- BeMg3S4 [#121]: PET-OMat-S (machine-learned potential) heat of formation -1.3 eV atom⁻¹